Computed values

formula  symmetry  theory  remark  ΔH$_{mix}$ relative to GeSi$_2$O$_6$ (C222) and GeHf$_2$O$_6$ (C222) [meV atom⁻¹]
GeHfSiO$_6$  P2  PBEsol  doubtful: the cell and its end members may not have kept one structure  -3.012